First-principles data

formula, space group, functional, calculated energy band gap [eV]
S₄Se₂W₃, "Cm, #8", HSE06, 1.50
BO₄Pa, "I4₁/amd, #141", HSE06, 4.41